Computed values

Q: What does PBE0-D3(BJ)//ωB97X-D3(BJ) give for the gas-phase dissociative ionization e⁻ + GaMe2(hmds) → GaMe(hmds) + CH3⁺ + 2 e⁻ (hmds: bis(trimethylsilyl)amido) (remark: not checked against measurements)?
A: The thermochemical threshold at 0 K is 13.12 eV.

Task: estimate the ωB97M-V//ωB97X-D3(BJ) result for the gas-phase dissociative electron attachment e⁻ + Cr(CO)4(NCMe) → Cr(CO)4⁻ + MeCN (NCMe: acetonitrile) (remark: not checked against measurements).
Answer: thermochemical threshold at 0 K -0.21 eV